Relaxed structures from a DFT study of interstitial O at the coincidence interface of B20 CoSi(001) with O-terminated α-quartz SiO2(0001)

They can include metastable forms and reference structures, such as a clean host or a free molecule. Learned potentials proposed many of the starting structures, and made any amorphous part.

A periodic cell (Co81O85Si116), relaxed in r2SCAN with the first 53 atoms held:
282
Lattice="8.7644 0 0 -4.3822 17.5288 0 0.4487 0.4788 22.386" pbc="T T T"
Si 4.961 2.106 0.055
Si 5.24 7.024 0.192
Co 1.742 8.999 0.379
Si 0.798 11.449 0.407
Si 0.875 2.585 0.453
Si -3.545 15.672 0.505
Si 0.904 15.664 0.513
Co 1.72 0.313 0.612
Co 6.08 4.742 0.554
Co 1.71 4.808 0.555
Si 0.775 6.864 0.585
Co 6.117 9.206 0.722
Co 1.696 13.531 0.729
Co 6.09 0.322 0.773
Co -2.66 13.545 0.801
Si -0.496 4.602 1.247
Si 8.269 0.207 1.279
Si -0.508 8.976 1.32
Si 3.877 13.313 1.329
Si 3.868 0.141 1.441
Co 3.057 2.437 1.383
Si 3.843 4.599 1.356
Co -1.408 6.84 1.446
Co 3.075 6.915 1.446
Si 3.875 9.056 1.356
Co -1.292 11.284 1.366
Si -0.504 13.457 1.439
Co 7.423 2.461 1.516
Co 2.893 11.208 1.535
Co -1.381 15.606 1.588
Co 3.031 15.618 1.562
Si 5.923 9.866 20.24
Si 1.779 1.91 20.289
Si 1.935 6.838 20.293
Si 1.665 12.05 20.29
Si -2.712 14.77 20.303
Si 1.408 17.558 20.334
Si 5.902 5.007 20.362
O 5.599 11.293 20.96
O 2.257 5.487 21.055
O 2.32 0.68 21.152
O 5.605 1.396 21.216
O 0.958 2.953 21.24
O -2.026 13.551 21.185
O 5.63 6.295 21.336
O 5.339 15.816 21.296
O 1.158 16.252 21.252
O 1.503 8 21.426
O 6.083 8.739 21.401
O 1.635 10.843 21.438
O 1.351 13.187 21.415
O 6.093 3.86 21.544
Si -2.283 12.115 22.076
Co 0.837 1.568 2.684
Co 5.19 1.589 2.74
Si 1.707 3.799 2.688
Si 6.033 3.793 2.653
Co 0.835 5.944 2.707
Co 5.181 5.955 2.682
Si 1.687 8.203 2.689
Si 6.037 8.176 2.726
Co 0.755 10.289 2.694
Co 5.196 10.342 2.788
Si -2.734 12.515 2.777
Si 1.661 12.569 2.793
Co 0.805 14.729 2.841
Co 5.153 14.712 2.781
Si -2.719 16.948 2.786
Si 1.688 16.946 2.817
Si -1.335 5.955 3.521
Si 3.064 5.979 3.538
Si -1.356 10.359 3.542
Si 3.052 1.592 3.563
Si 7.443 1.59 3.571
Co -0.407 3.726 3.595
Co 3.933 3.717 3.604
Co -0.446 8.103 3.613
Co 3.936 8.123 3.633
Si 3.043 10.358 3.584
Si -1.352 14.736 3.643
Si 3.043 14.736 3.634
Co -0.461 12.483 3.672
Co 3.913 12.482 3.683
Co -0.449 16.884 3.708
Co 3.945 16.89 3.677
Co 1.742 0.282 4.94
Si 5.253 2.403 4.948
Co 1.755 4.64 4.865
Co 6.121 4.633 4.852
Si 0.88 6.787 4.913
Si 5.249 6.771 4.911
Co 1.729 9.038 4.882
Co 6.098 9.029 4.893
Co -2.665 13.408 4.946
Co 6.135 0.272 4.96
Si 0.878 2.403 4.952
Si 0.856 11.169 4.963
Si 5.242 11.174 4.99
Co 1.734 13.406 4.971
Si -3.536 15.566 5.01
Si 0.866 15.57 5.029
Si -0.503 4.611 5.705
Si 3.883 4.583 5.738
Si -0.532 8.988 5.736
Si 8.257 0.222 5.825
Co 3.008 2.44 5.84
Co 7.406 2.465 5.8
Co -1.381 6.832 5.754
Co 3.01 6.836 5.789
Si 3.865 8.982 5.765
Si -0.511 13.367 5.805
Si 3.875 13.354 5.819
Co -1.398 15.629 5.842
Si 3.853 0.217 5.869
Co -1.383 11.227 5.85
Co 2.97 11.227 5.854
Co 2.998 15.622 5.878
Co 0.82 5.921 7.039
Co 5.192 5.921 7.048
Co 0.809 1.533 7.118
Co 5.188 1.558 7.076
Si 1.698 3.756 7.113
Si 1.692 8.133 7.13
Si 6.055 8.152 7.088
Co 0.81 10.244 7.066
Co 5.162 10.288 7.113
Co 0.822 14.685 7.133
Si 6.076 3.743 7.156
Si -2.727 12.54 7.204
Co 5.164 14.727 7.155
Si -2.692 16.939 7.255
Si 1.666 16.949 7.278
Si 1.645 12.476 7.361
Si -1.37 14.672 7.849
Co 3.932 3.741 7.937
Co -0.418 3.821 7.917
Si 3.047 5.963 7.916
Si 7.457 6.01 7.904
Co -0.451 8.097 7.931
Si 2.993 10.288 7.935
Si 2.968 14.595 7.908
Si 7.456 1.616 7.954
Co 3.899 8.079 8.028
Si -1.242 10.422 8.036
Co 3.904 12.474 8.024
Co -0.536 12.589 8.042
Si 3.183 1.623 8.143
Co -0.445 16.821 8.116
Co 3.892 16.913 8.111
Co 1.666 4.714 9.203
Co 6.154 4.74 9.18
Co 6.145 9.044 9.166
Co 1.743 0.399 9.295
Co 6.153 0.505 9.347
Si 5.301 6.813 9.314
Si 0.82 6.823 9.428
Co 1.771 8.907 9.388
Co -2.717 13.341 9.356
Co 1.744 15.748 9.365
Si 0.7 2.463 9.469
Co 0.699 11.079 9.451
Si 5.251 11.102 9.451
Co 1.906 13.234 9.671
Si -2.623 15.696 9.703
Co 7.15 2.76 9.822
Co -0.425 14.66 9.827
Co 4.05 14.896 9.764
Si 4.02 4.699 9.916
Si -0.499 9.113 9.991
Co 2.954 11.04 9.992
Co -1.325 6.998 10.133
Si 4.032 9.012 10.147
Si -0.51 4.765 10.16
Co 2.986 6.683 10.211
Co 2.802 2.669 10.254
Si -0.817 12.514 10.399
Si 3.535 17.029 10.363
Si 4.088 12.868 10.631
Si 3.218 0.442 10.879
O 4.91 0.649 10.93
Si 1.64 14.698 11.301
Si 5.752 2.067 11.392
Si 1.935 5.034 11.379
Si 1.597 10 11.421
O 4.039 8.049 11.577
O 4.342 2.856 11.933
O 0.237 4.934 11.869
O 0.142 15.166 11.913
O 3.929 17.543 11.872
O 7.149 6.772 11.99
O -1.191 12.14 11.976
O 0.147 9.932 12.242
O 4.287 12.736 12.263
O -1.42 17.196 12.312
O 2.47 14.639 12.712
O 6.566 1.791 12.791
O 2.562 4.551 12.808
O 2.511 9.724 12.773
Si -0.651 5.956 12.929
Si 7.912 0.944 13.144
Si 3.632 8.606 13.074
Si -0.535 11.154 13.08
Si -0.523 16.087 13.1
Si 3.694 3.503 13.299
Si 3.644 13.724 13.365
O 0.374 1.911 13.585
O 0.491 6.826 13.664
O 4.892 9.283 13.782
O 0.561 12.018 13.894
O 4.794 14.681 13.937
O 7.393 4.976 13.99
O 3.033 7.425 13.997
O 0.607 16.84 13.953
O 2.954 2.352 14.145
O 4.819 4.287 14.109
O -1.552 10.441 14.084
O -1.402 15.142 14.061
O 3.145 17.519 14.388
O 3.016 12.826 14.541
Si 1.486 2.028 14.77
Si 1.647 7.059 14.763
Si 6.045 9.643 14.841
Si -2.683 14.62 14.897
Si 6.171 4.55 14.953
Si 1.629 12.224 15.092
Si 1.75 17.076 15.072
O 1.552 0.601 15.498
O 6.568 8.273 15.529
O -2.442 13.117 15.456
O 1.865 5.726 15.627
O 6.556 3.188 15.719
O 1.205 8.276 15.725
O 1.129 3.198 15.826
O 1.973 10.806 15.758
O 2.048 15.688 15.83
O 5.865 5.748 15.989
O 5.5 10.637 15.992
O 5.63 0.715 16.075
O 1.027 13.262 16.183
O -2.976 15.564 16.16
Si 1.48 9.564 16.65
Si 5.863 12.083 16.621
Si 1.447 4.551 16.655
Si 6.124 7.193 16.655
Si -3.005 17.078 16.705
Si 6.008 2.115 16.804
Si 1.462 14.647 16.913
O 4.743 7.677 17.341
O 4.517 12.59 17.346
O 0.103 9.977 17.382
O 4.7 2.717 17.521
O 0.104 4.948 17.463
O 4.353 17.272 17.48
O 0.16 15.309 17.578
O -1.712 17.254 17.649
O 2.694 4.393 17.662
O 2.635 9.251 17.723
O -1.683 11.924 17.687
O 7.299 7.06 17.758
O 7.191 1.875 17.868
O 2.62 14.338 18.001
Si 3.831 8.443 18.427
Si -0.632 10.948 18.436
Si 3.782 3.58 18.534
Si -0.526 5.987 18.535
Si -0.671 16.36 18.491
Si 8.167 0.798 18.581
Si 3.782 13.361 18.553
O 0.702 1.544 19.135
O 0.343 17.44 19.131
O 4.739 9.516 19.227
O 0.465 11.841 19.231
O 4.741 4.632 19.333
O 0.662 6.773 19.276
O 4.909 14.193 19.333
O 3.213 7.391 19.466
O -1.428 10.001 19.477
O 3.057 12.268 19.521
O -1.497 15.441 19.516
O 3.048 2.627 19.576
O 7.3 5.184 19.587
O 2.911 17.569 19.714

A periodic cell (Co81O85Si116, net moment 22.9 μB), relaxed in r2SCAN with the first 53 atoms held:
282
Lattice="8.7644 0 0 -4.3822 17.5288 0 0.4487 0.4788 22.386" pbc="T T T"
Si 4.961 2.106 0.055
Si 5.24 7.024 0.192
Co 1.742 8.999 0.379
Si 0.798 11.449 0.407
Si 0.875 2.585 0.453
Si -3.545 15.672 0.505
Si 0.904 15.664 0.513
Co 1.72 0.313 0.612
Co 6.08 4.742 0.554
Co 1.71 4.808 0.555
Si 0.775 6.864 0.585
Co 6.117 9.206 0.722
Co 1.696 13.531 0.729
Co 6.09 0.322 0.773
Co -2.66 13.545 0.801
Si -0.496 4.602 1.247
Si 8.269 0.207 1.279
Si -0.508 8.976 1.32
Si 3.877 13.313 1.329
Si 3.868 0.141 1.441
Co 3.057 2.437 1.383
Si 3.843 4.599 1.356
Co -1.408 6.84 1.446
Co 3.075 6.915 1.446
Si 3.875 9.056 1.356
Co -1.292 11.284 1.366
Si -0.504 13.457 1.439
Co 7.423 2.461 1.516
Co 2.893 11.208 1.535
Co -1.381 15.606 1.588
Co 3.031 15.618 1.562
Si 5.923 9.866 20.24
Si 1.779 1.91 20.289
Si 1.935 6.838 20.293
Si 1.665 12.05 20.29
Si -2.712 14.77 20.303
Si 1.408 17.558 20.334
Si 5.902 5.007 20.362
O 5.599 11.293 20.96
O 2.257 5.487 21.055
O 2.32 0.68 21.152
O 5.605 1.396 21.216
O 0.958 2.953 21.24
O -2.026 13.551 21.185
O 5.63 6.295 21.336
O 5.339 15.816 21.296
O 1.158 16.252 21.252
O 1.503 8 21.426
O 6.083 8.739 21.401
O 1.635 10.843 21.438
O 1.351 13.187 21.415
O 6.093 3.86 21.544
Si -2.283 12.115 22.076
Co 0.815 1.565 2.697
Si 1.701 3.8 2.689
Si 6.033 3.77 2.681
Co 0.809 5.93 2.723
Co 5.17 5.915 2.709
Si 1.684 8.175 2.702
Si 6.027 8.151 2.742
Co 0.768 10.279 2.667
Co 5.182 1.573 2.751
Co 5.173 10.335 2.79
Si -2.738 12.514 2.775
Si 1.649 12.558 2.795
Co 5.145 14.701 2.801
Si -2.722 16.947 2.782
Si 1.687 16.936 2.812
Co 0.785 14.714 2.85
Si -1.338 5.961 3.527
Si 3.041 5.972 3.546
Si -1.371 10.35 3.535
Si 3.04 1.591 3.559
Si 7.433 1.581 3.572
Co -0.424 3.711 3.631
Co 3.932 3.712 3.62
Co -0.442 8.116 3.628
Co 3.926 8.106 3.64
Si 3.031 10.344 3.582
Si -1.367 14.734 3.647
Si 3.032 14.736 3.631
Co -0.464 12.47 3.674
Co 3.905 12.479 3.704
Co -0.438 16.879 3.717
Co 3.941 16.888 3.689
Co 6.123 4.63 4.847
Co 1.724 0.291 4.935
Co 1.74 4.638 4.878
Si 0.859 6.779 4.93
Si 5.235 6.768 4.933
Co 6.085 9.023 4.897
Co 1.712 9.052 4.882
Co -2.681 13.412 4.946
Co 1.718 13.392 4.949
Co 6.122 0.281 4.962
Si 0.877 2.41 4.958
Si 5.233 2.405 4.957
Si 0.822 11.162 4.979
Si 5.239 11.172 4.992
Si -3.549 15.56 5.022
Si 0.839 15.557 5.052
Si -0.51 4.616 5.734
Co 7.365 2.473 5.795
Si 3.869 4.591 5.752
Co -1.389 6.83 5.771
Co 2.985 6.834 5.796
Si -0.552 8.987 5.755
Si 3.849 8.966 5.776
Si -0.539 13.362 5.822
Si 3.857 13.371 5.822
Si 3.84 0.212 5.87
Si 8.245 0.203 5.854
Co 3.016 2.432 5.854
Co -1.4 11.226 5.865
Co 2.937 11.238 5.863
Co -1.414 15.636 5.864
Co 2.972 15.63 5.869
Co 0.795 1.542 7.106
Co 5.197 1.517 7.096
Si 1.695 3.771 7.114
Co 0.809 5.919 7.066
Co 5.187 5.904 7.061
Si 6.041 8.144 7.106
Co 0.801 10.231 7.079
Co 5.127 10.291 7.107
Si 6.075 3.747 7.192
Si 1.682 8.125 7.154
Si -2.745 12.544 7.217
Co 0.764 14.671 7.165
Co 5.139 14.722 7.166
Si 1.655 16.892 7.315
Si -2.715 16.95 7.251
Si 1.618 12.475 7.351
Si 7.454 1.639 7.924
Co -0.42 3.81 7.947
Si 3.045 5.971 7.936
Si 7.441 6.003 7.931
Co -0.466 8.098 7.949
Si 2.934 14.618 7.895
Si -1.434 14.69 7.888
Co 3.932 3.751 7.953
Co 3.892 8.078 8.04
Si 2.984 10.294 7.959
Si -1.268 10.404 8.041
Co 3.875 12.484 8.006
Si 3.147 1.643 8.104
Co -0.545 12.592 8.088
Co -0.504 16.828 8.254
Co 3.917 16.888 8.25
Co 1.675 4.709 9.226
Co 6.164 4.716 9.228
Co 6.111 9.05 9.172
Co 1.731 0.441 9.304
Co 6.089 0.543 9.312
Si 5.292 6.819 9.339
Co 1.729 8.921 9.37
Co -2.762 13.383 9.387
Co 1.703 15.773 9.42
Si 0.781 2.517 9.473
Si 0.802 6.831 9.469
Co 0.631 11.06 9.508
Si 5.206 11.107 9.451
Co 1.736 13.227 9.63
Si -2.966 15.742 9.559
Co -0.327 14.629 9.83
Co 7.233 2.698 9.888
Si 4.048 4.753 9.949
Co 3.849 14.775 9.852
Si -0.547 9.087 10.035
Co 2.937 11.034 10.026
Co -1.346 6.982 10.146
Si -0.508 4.77 10.19
Co 2.966 6.71 10.224
Si 4.002 9.025 10.16
Si 8.3 0.571 10.252
Co 2.887 2.79 10.266
Si -0.984 12.426 10.419
Si -0.894 17.464 10.553
Si 4.068 12.78 10.73
O 4.965 0.721 10.93
Si 1.96 5.053 11.412
Si 1.693 14.68 11.362
Si 5.764 2.129 11.476
Si 1.643 10.038 11.489
O 4.024 8.045 11.581
O 0.247 4.932 11.881
O 3.945 17.711 11.858
O 4.318 2.837 11.997
O 7.129 6.744 12.018
O -1.257 12.121 12.024
O 0.207 14.867 12.099
O -1.287 16.915 12.073
O 0.188 9.98 12.296
O 4.34 12.702 12.354
O 2.612 14.68 12.71
O 2.522 9.684 12.844
O 6.546 1.853 12.893
O 2.563 4.568 12.851
Si -0.643 5.956 12.946
Si 3.657 8.574 13.1
Si -0.534 11.175 13.124
Si -0.47 15.966 13.107
Si 7.912 1.012 13.193
Si 3.691 3.518 13.35
Si 3.705 13.725 13.427
O 0.361 1.978 13.669
O 0.513 6.835 13.655
O 4.938 9.247 13.778
O 0.549 12.078 13.912
O 0.624 16.838 13.904
O 7.423 4.981 14.029
O 3.069 7.389 14.026
O 4.843 14.681 14.007
O 4.834 4.305 14.132
O -1.521 10.44 14.142
O 2.953 2.379 14.213
O -1.372 15.168 14.166
O 3.157 17.51 14.377
O 3.008 12.86 14.588
Si 1.491 2.034 14.835
Si 1.662 7.045 14.769
Si 6.06 9.632 14.862
Si 6.188 4.556 14.977
Si -2.647 14.615 14.978
Si 1.748 17.078 15.046
Si 1.616 12.248 15.116
O 1.554 0.573 15.5
O -2.412 13.101 15.501
O 1.844 5.702 15.626
O 6.586 8.271 15.561
O 6.564 3.19 15.739
O 1.227 8.266 15.731
O 1.945 10.813 15.756
O 2.032 15.691 15.816
O 1.139 3.165 15.929
O 5.623 0.719 16.047
O 5.878 5.746 16.019
O 5.479 10.627 15.997
O 1.012 13.268 16.219
O -2.963 15.544 16.246
Si 5.855 12.062 16.645
Si 1.44 4.557 16.691
Si 6.122 7.194 16.68
Si 1.477 9.563 16.65
Si -3.007 17.078 16.732
Si 5.99 2.11 16.802
Si 1.457 14.665 16.92
O 4.729 7.682 17.338
O 0.098 9.96 17.389
O 4.506 12.586 17.351
O 4.67 2.716 17.501
O 0.086 4.96 17.475
O 4.341 17.285 17.484
O 0.157 15.334 17.581
O 2.691 4.436 17.698
O 2.635 9.271 17.726
O -1.703 11.893 17.718
O -1.722 17.285 17.681
O 7.278 7.071 17.801
O 7.154 1.863 17.887
O 2.624 14.361 18.002
Si 3.826 8.453 18.428
Si -0.627 10.932 18.449
Si 3.778 3.586 18.534
Si -0.676 16.375 18.501
Si 8.155 0.803 18.59
Si -0.532 5.996 18.553
Si 3.778 13.373 18.553
O 0.689 1.554 19.142
O 0.343 17.452 19.134
O 4.743 9.528 19.219
O 0.47 11.84 19.224
O 4.756 4.628 19.32
O 0.67 6.78 19.268
O 4.911 14.197 19.329
O 3.214 7.404 19.472
O -1.415 9.992 19.502
O 3.056 12.282 19.525
O -1.494 15.444 19.522
O 3.045 2.631 19.575
O 7.314 5.185 19.616
O 2.914 17.561 19.725

A slab (Co81O85Si116, net moment 18.1 μB), relaxed in r2SCAN with the first 53 atoms held:
282
Lattice="8.7644 0 0 -4.3822 17.5288 0 0 0 35.24" pbc="T T F"
Si 1.779 1.91 15.223
Si 1.935 6.838 15.227
Si 5.923 9.866 15.174
Si 1.665 12.05 15.224
Si -2.712 14.77 15.237
Si 5.79 0.029 15.268
Si 5.902 5.007 15.296
O 5.599 11.293 15.894
O 2.257 5.487 15.989
O 2.32 0.68 16.086
O -2.026 13.551 16.119
O 5.605 1.396 16.151
O 0.958 2.953 16.174
O -3.425 15.816 16.23
O 1.158 16.252 16.186
O 5.63 6.295 16.271
O 6.083 8.739 16.335
O 1.351 13.187 16.349
O 1.503 8 16.36
O 1.635 10.843 16.373
O 6.093 3.86 16.478
Si -2.283 12.115 17.011
Si 5.41 2.585 17.376
Si 5.689 7.503 17.513
Co 2.191 9.478 17.699
Si 1.246 11.928 17.727
Si 1.324 3.064 17.773
Si 1.353 16.142 17.834
Si -3.097 16.15 17.826
Co 2.169 0.791 17.932
Co 6.529 5.221 17.875
Co 2.159 5.287 17.875
Si 1.224 7.343 17.906
Co -2.199 9.685 18.043
Co 2.145 14.01 18.05
Co 6.538 0.801 18.093
Co -2.212 14.024 18.121
Si -0.047 0.686 18.599
Si -0.047 5.081 18.567
Si -0.059 9.455 18.641
Si 4.325 13.792 18.649
Co 3.506 2.916 18.703
Si 4.292 5.077 18.677
Si 4.324 9.534 18.676
Co -0.844 11.763 18.687
Si 4.316 0.619 18.761
Co 7.871 2.94 18.836
Co -0.959 7.318 18.767
Co 3.523 7.393 18.766
Si -0.055 13.936 18.759
Co 3.342 11.687 18.855
Co -0.933 16.084 18.909
Co 3.48 16.097 18.883
O 3.844 3.486 6.539
O -0.762 5.769 6.506
O 3.688 8.123 6.612
O -0.451 11.111 6.557
O -0.421 16.075 6.575
O 7.142 1.26 6.73
O 3.515 12.855 6.783
O 6.4 2.26 7.749
O 1.09 4.45 7.751
O 1.15 9.533 7.79
O 1.086 14.444 7.925
O 2.407 15.057 7.937
O 2.39 5.028 8.036
Si -0.181 5.532 7.993
Si 3.533 3.785 8.101
Si 3.532 8.798 8.072
O 2.458 10.097 8.08
Si -0.072 10.659 8.058
Si 3.468 13.759 8.115
Si -0.099 15.625 8.087
Si 7.652 1.36 8.266
O 4.856 14.471 8.534
O 0.303 1.998 8.613
O 4.869 9.467 8.673
O 0.432 6.814 8.755
O -1.311 9.953 8.808
O -1.332 14.919 8.849
O 2.896 2.534 8.917
O 4.761 4.42 8.932
O 7.418 4.907 8.926
O 0.471 11.819 9.037
O 0.45 16.81 9.041
O 3.005 7.641 9.076
O 7.364 0.18 9.314
O 2.987 12.826 9.347
Si 6.144 9.566 9.649
Si -2.712 14.599 9.605
Si 1.509 2.201 9.672
Si 6.117 4.528 9.796
Si 1.615 7.2 9.772
Si 1.659 12.228 10.036
Si 1.664 17.112 10.048
O 6.435 8.155 10.388
O -2.512 13.224 10.435
O 1.643 0.842 10.514
O 6.429 3.109 10.527
O 1.102 8.459 10.647
O 1.169 3.411 10.687
O -3.091 15.757 10.665
O 1.9 5.975 10.785
O 5.809 10.657 10.803
O 2.119 15.774 10.825
O 5.869 5.643 10.949
O 2.117 10.936 10.894
O 5.53 0.691 11.113
O 1.07 13.341 11.063
Si -2.838 12.091 11.519
Si -2.984 17.125 11.494
Si 1.472 4.676 11.626
Si 6.085 7.116 11.561
Si 1.506 9.65 11.633
Si 5.979 2.115 11.723
Si 1.544 14.668 11.844
O 4.732 7.599 12.31
O 4.551 12.432 12.309
O 0.102 4.942 12.45
O 0.129 10.051 12.371
O 4.407 17.283 12.363
O 4.73 2.749 12.514
O -1.694 17.083 12.465
O 2.691 4.415 12.65
O -1.658 12.008 12.643
O 0.271 15.274 12.618
O 7.236 1.897 12.723
O -1.485 7.053 12.67
O 2.619 9.189 12.702
O 2.719 14.291 12.894
Si 8.18 0.797 13.449
Si 3.839 8.403 13.371
Si -0.638 11.012 13.387
Si -0.65 16.326 13.415
Si 3.779 3.596 13.491
Si -0.538 6.01 13.468
Si 3.832 13.284 13.467
O 0.699 1.522 14.086
O 0.285 17.456 14.109
O 0.655 6.791 14.222
O 4.75 9.492 14.163
O 0.442 11.906 14.204
O 4.721 4.652 14.303
O 4.941 14.138 14.267
O -1.427 10.051 14.434
O 3.054 2.633 14.541
O 3.241 7.379 14.455
O 3.068 12.246 14.477
O -1.494 15.452 14.476
O 7.267 0.055 14.585
O 7.304 5.21 14.551
Co 1.249 2.035 20.025
Si 6.473 4.248 20.007
Si 2.145 4.277 20.019
Co 5.617 6.395 20.035
Si 2.138 8.646 20.032
Co 1.225 10.748 19.995
Co 5.619 2.051 20.087
Co 1.254 6.404 20.059
Si 6.481 8.626 20.07
Co 5.627 10.804 20.119
Si -2.286 12.988 20.096
Si 2.111 13.035 20.113
Co -3.168 15.181 20.119
Si -2.28 17.415 20.114
Si 2.13 17.415 20.124
Co 1.239 15.19 20.168
Si 3.474 2.076 20.885
Si 7.871 2.073 20.902
Co 4.369 4.196 20.948
Si -0.893 6.439 20.86
Si 3.489 6.448 20.881
Si -0.91 10.829 20.863
Si 3.491 10.821 20.914
Si 3.49 15.205 20.945
Co 0.02 4.189 20.97
Co 0.012 8.584 20.971
Co 4.384 8.579 20.981
Co 0.011 12.945 20.997
Co 4.364 12.949 21.034
Si -0.915 15.203 20.965
Co 0.008 17.354 21.04
Co 4.374 17.358 21.03
Co 2.159 0.761 22.25
Co 2.173 5.115 22.222
Co 6.563 5.112 22.178
Co -2.205 9.496 22.231
Co 2.189 9.516 22.22
Co 6.567 0.765 22.268
Si 1.302 2.883 22.305
Si 5.662 2.894 22.292
Si 1.313 7.25 22.28
Si 5.696 7.249 22.276
Si 1.296 11.63 22.309
Si 5.707 11.642 22.334
Co -2.217 13.878 22.265
Co 2.195 13.882 22.277
Si -3.095 16.02 22.337
Si 1.295 16.032 22.366
Si -0.082 5.089 23.093
Si 4.304 5.066 23.094
Co -0.938 7.313 23.123
Si 4.335 9.442 23.134
Si -0.083 9.467 23.103
Si -0.074 13.844 23.125
Si -0.079 0.695 23.161
Si 4.268 0.693 23.168
Co 3.429 2.931 23.175
Co 7.781 2.959 23.16
Co 3.457 7.307 23.153
Co -0.924 11.683 23.179
Co 3.424 11.703 23.185
Si 4.327 13.832 23.168
Co -0.974 16.106 23.176
Co 3.422 16.075 23.199
Co 5.595 2.012 24.414
Co 1.24 6.378 24.421
Co 5.629 6.369 24.392
Co 1.304 10.716 24.418
Co 1.223 2.019 24.456
Si 2.102 4.234 24.502
Si 6.499 4.273 24.545
Si 2.177 8.599 24.468
Si 6.523 8.611 24.508
Co 5.63 10.758 24.462
Co 1.3 15.129 24.463
Co -3.152 15.153 24.483
Si -2.232 12.997 24.564
Si 2.15 12.966 24.631
Si -2.299 17.378 24.604
Si 2.096 17.383 24.593
Si -0.93 15.157 25.196
Si 3.456 2.055 25.338
Si 7.862 2.099 25.298
Co -0.039 4.243 25.348
Co 4.363 4.209 25.342
Si 3.541 6.424 25.345
Si -0.896 6.468 25.321
Co 0.007 8.605 25.287
Co -0.024 13.049 25.314
Co 4.438 8.508 25.43
Si 3.512 10.836 25.354
Si -0.759 10.883 25.419
Co 4.418 12.945 25.4
Si 3.527 15.116 25.4
Co -0.04 17.346 25.439
Co 4.298 17.379 25.354
Co 6.459 0.987 26.631
Co 2.142 5.136 26.59
Si 1.308 7.339 26.604
Co 2.294 9.424 26.575
Co -2.124 9.555 26.561
Co 2.113 0.774 26.698
Co 6.503 5.251 26.672
Co 1.158 11.492 26.847
Co 2.167 13.729 26.839
Co -2.193 13.925 26.771
Co 2.207 16.272 26.791
Si 1.222 2.945 26.894
Si 5.775 11.636 26.947
Si 5.6 3.061 27.012
Co 0.217 15.165 27.086
Si 5.69 7.398 27.178
Co -3.918 16.019 27.327
Si -0.144 0.821 27.434
Co 7.804 2.987 27.447
Si -1.644 16.275 27.389
Si 4.344 0.85 27.497
Co 3.401 2.963 27.462
Si 4.267 5.084 27.529
Co -0.803 7.372 27.51
Si -0.026 9.519 27.522
Si 4.452 9.55 27.529
Co 3.506 11.57 27.511
Si -0.13 5.062 27.601
Co 3.316 7.201 27.584
Si -0.252 13.034 27.599
Si 4.438 13.639 27.629
O 4.796 8.192 28.526
Si 2.884 15.207 28.615
Si 1.98 10.38 28.732
Si 1.365 6.43 28.762
